- 3-atom manganese cluster on oxygen-covered Ru(0001) (1/4 monolayer, hcp hollows, 2×2), most favorable adsorption geometry found, cluster unreacted with the surface: RPBE (remark: the same calculation in r2SCAN+rVV10 missed its lab check; rests on an intact structure that is metastable against reacting with the surface) energy gain per atom on clustering of isolated adatoms (positive if clustering is favorable) 0.27 eV, detachment energy of one atom to an isolated adatom 0.42 eV, binding energy per atom relative to free atoms (positive = bound) 2.80 eV
- reaction Rh(CH2CHCHCH2)(Cp)* → Rh(CH2CHCHCH2)* + (Cp)* on Rh(211) precovered with 1.7 (Cp) per nm², lateral cell area: 1.78 nm²: RPBE//rev-vdW-DF2 (remark: the layer rearranges into a higher form than its reference, and a lower one may exist; the search may have missed a lower arrangement of the layer; the reactant is unbound in this method, so this means little) activation barrier relative to the adsorbed reactant 0.15 eV
- cubic Al₃Li (space group Pm-3m, #221), complex formed by the O interstitial and a missing Li atom: r2SCAN (remark: not checked against measurements; probably only metastable against splitting into two defects) relative formation energy of O (most stable site = 0) under extreme Al-rich conditions, at which a native defect forms at no energy cost 0.69 eV, relative formation energy of O (most stable site = 0) under extreme Li-rich conditions, at which a native defect forms at no energy cost 1.06 eV, ΔE_f relative to the most stable O site (midpoint chemical potentials) 0.88 eV
- a-Al₂O₃ on a-InGa₃Zn₂O₈, added N atom (bonded to 2 O at 1.19 to 1.26 Å and 1 Al at 1.98 Å; 5.0 Å into the amorphous Al2O3 from the interface) at an O vacancy with added N (charge +5; 5.0 Å into the amorphous Al2O3 from the interface) in a stack: HSE06 (remark: one small model of the interface; includes a wider rearrangement of the stack; atoms move off their sites) ground-state intrinsic atomic orbital (IAO) charge on the nitrogen atom 0.36 e
- hydroxylated α-cristobalite SiO₂(101) with 4.9 single silanols per nm², reaction O-ZnCl* + H → O-Zn* + HCl (ligand's removal by a hydrogen atom; following O-H* + ZnCl2 → O-ZnCl* + HCl; the grafted Zn is bonded to one O and one OH of the surface), lateral cell area of 1.63 nm²: r2SCAN+rVV10 (remark: not checked against measurements) E_a from the adsorbed state 0.42 eV, apparent activation energy (TS relative to the separated reactants) 0.38 eV, energy barrier of the reverse surface reaction, from adsorbed products 0.62 eV, overall kinetic barrier for reaction and desorption (largest cumulative climb between any state and a later one) 0.57 eV
- sixfold-coordinated site on the α-AlF₃ (01-12) surface, ligand transfer F* + SiCl(CH3)3 → Cl* + SiF(CH3)3, which hands Cl to a top Al atom (originally bonded to 6 F), A = 1.92 nm² per surface cell: HSE06-D3(BJ)//r2SCAN+rVV10 (remark: r2SCAN+rVV10 missed its lab check on barriers; a higher saddle may lie on the way; a lower path may exist; the barrier may be largely the molecule's release from another site) E_a from the adsorbed state 2.08 eV, energy of the transition state relative to the isolated reactants 0.99 eV, transition-state energy relative to the adsorbed products 1.60 eV
- β-Ga₂O₃ (space group C2/m, #12), complex formed by Fe incorporated on the Ga sublattice and the H interstitial, Ga site with 6 O ligands, mean bond length 2.00 Å, net spin moment 4 μB when the charge is +2 and 5 μB when it is +1: DD-r2SCAN (remark: the pair isn't bound at some charges) (+/2+) CTL above the VBM 0.55 eV, (+/2+) CTL below the CBM 4.99 eV
- Pt adatom on monolayer MoS₂, biaxial tensile strain ε = 1.5%, single-adatom limit: rev-vdW-DF2 (remark: the same calculation in r2SCAN+rVV10 missed its lab check on barriers) E_d (hopping, easiest direction) 0.629 eV
- perovskite BaTiO3 with 6 Y for Ba and 6 Al for Ti in 8 formula units, one quasi-random cell, stress-free: PBEsol (remark: not checked against measurements) formation energy relative to 0.25 perovskite BaTiO₃ + 0.75 perovskite YAlO₃ 307.1 meV per formula unit
- In₂O₃ with an amorphous structure, hydroxyl's O at interstitial H (charge -1; with two electrons trapped on metals): r2SCAN (remark: such values missed their lab check; a learned potential made the glass; most sites may ionize in a larger cell; some sites aren't minima in HSE06; most sites include a lasting rearrangement of the glass; most sites are probably less stable than at charge +1) site-averaged magnitude of C_Q for ¹⁷O (35 sites) 5.06 MHz, unsigned ¹⁷O QCC (C_Q), min. over 35 sites 2.62 MHz, ¹⁷O NMR quadrupolar coupling magnitude abs(C_Q), highest of 35 sites 6.87 MHz, 1σ dispersion in the magnitude of C_Q (e²qQ/h) for ¹⁷O over 35 sites 1.18 MHz, mean absolute value of C_Q(O-17) over the 4 sites bonded to 2 In 5.87 MHz, mean absolute value of C_Q(O-17) over the 30 sites bonded to 3 In 5.00 MHz
- the reaction Me-amd* → CH3NC(CH3)NCH2* + H* on Ni/Si-terminated NiSi(010) (axes b < a < c), Me-amd: N,N'-dimethylacetamidinate: RPBE//rev-vdW-DF2 (remark: the barrier may be too low, as DFT didn't follow the whole path) activation barrier relative to the adsorbed reactant 1.48 eV
- a free-standing (110) film of 10 cation layers cut from zinc blende (F-43m) GaN, indexed on a 4.5 × 4.5 × 4.5 Å cell, 2×2 cell, with 3 HF taken up on each face per 57 Å² cell: one-shot HSE06 on r2SCAN+rVV10 orbitals and geometries (remark: not checked against measurements; sensitive to the arrangement of H) ΔIP vs. bare film (bulk VBM reference, mean of both surfaces) 1.31 eV